Simulation summary

Formula & Space group & Case & Method & PBEsol energy relative to the mixture of competing phases [meV/atom] \\
\hline
yttrium hafnium nitride (YHf₂N₃) & P3̄m1 & compare: mixture & PBEsol against the same mixture relaxed again & 8 \\
ditungsten carbide (W₂C) & Pbcn & compare: mixture & PBEsol against the same mixture relaxed again & 66 \\
magnesium nitride chloride (Mg₂NCl) & R3̄m & compare: mixture & PBEsol against the same mixture relaxed again & -8 \\
SrZrSe3 & Pnma & compare: mixture & PBEsol against the same mixture relaxed again & 7 \\
K5Te3 & I4/m & compare: mixture & PBEsol against the same mixture relaxed again & -5 \\